Calculations on orthorhombic Li3SrNi3N3 (#25) with r²SCAN+rVV10 yield a V/N of 13 A^3/atom.